DFT results

- InGaZnO4 (R3m) containing 3.1×10²¹ cm⁻³ of Lu_Zn defects (25% of Zn sites), Ga/Zn layer-ordered crystal, periodic neutral dopants, pristine r2SCAN cell, no SOC: TASK on r2SCAN geometries (remark: not checked against measurements) Fermi energy measured from the bottom of the conduction band 1.890 eV
- In2O3 (Ia-3) with Sn on 1.56% of the In sites (4.8×10²⁰ cm⁻³), periodic array of neutral dopants, site beside 6 O, at the undoped r2SCAN lattice, site symmetry -3, no spin-orbit coupling: TASK on r2SCAN geometries (remark: not checked against measurements; another form is close in energy, and other methods may prefer it) E_F − E_C (undoped host with the same number of electrons in jellium) 0.761 eV
- P42/mnm phase of SnO2 containing 1.7×10²¹ hydrogen atoms per cm³ in place of 3.12% of its oxygen atoms, neutral dopants on a regular lattice, r2SCAN cell of the dopant-free crystal, SOC off: TASK on r2SCAN geometries (remark: not checked against measurements) Fermi level position above the conduction band edge of the undoped host in the rigid-band approximation (RBA) at the same electron count 1.494 eV, electronic density of states at E_F from the undoped band structure, rigidly filled with the same number of conduction electrons 2.3e+21 per eV per cm³
- InGaZnO4 (R3m) with Sn on 6.25% of the Ga sites (7.7×10²⁰ cm⁻³), crystal with Ga and Zn in separate layers, periodic array of neutral dopants, at the undoped r2SCAN lattice, no spin-orbit coupling: TASK on r2SCAN geometries (remark: not checked against measurements) E_F − E_C (undoped host with the same number of electrons in jellium) 0.925 eV
- InAs (F-43m) with Si on 3.7% of the In sites (6.6×10²⁰ cm⁻³), periodic array of neutral dopants, at the undoped r2SCAN+rVV10 lattice, no spin-orbit coupling: TASK on r2SCAN geometries (remark: not checked against measurements; the Fermi level is uncertain; the sampled k-points may miss some valleys) Fermi energy measured from the bottom of the conduction band 1.308 eV
- SiGe (F-43m) at a substitutional Sb doping level of 8.7×10²⁰ cm⁻³ (Si-site dopant fraction x = 3.7%), ordered alloy, neutral dopants in a periodic supercell, undoped r2SCAN lattice parameters, without SOC: TASK on r2SCAN geometries (remark: not checked against measurements) Fermi energy measured from the bottom of the conduction band 0.264 eV
- GaN:Te (P63mc, [Te] = 1.2×10²¹ cm⁻³, 2.78% of N sites), neutral dopants on a regular lattice, r2SCAN cell of the dopant-free crystal, SOC off: TASK on r2SCAN geometries (remark: not checked against measurements) Fermi level position above the conduction band edge of the undoped host in the rigid-band approximation (RBA) at the same electron count 1.325 eV, electronic density of states at E_F from the undoped band structure, rigidly filled with the same number of conduction electrons 2e+21 per eV per cm³
- ZnO:B (P63mc, [B] = 1.2×10²¹ cm⁻³, 2.78% of Zn sites), neutral dopants on a regular lattice, r2SCAN cell of the dopant-free crystal, SOC off: HSE06 on r2SCAN geometries (remark: not checked against measurements) Fermi level position above the conduction band edge of the undoped host in the rigid-band approximation (RBA) at the same electron count 1.175 eV, electronic density of states at E_F from the undoped band structure, rigidly filled with the same number of conduction electrons 1.9e+21 per eV per cm³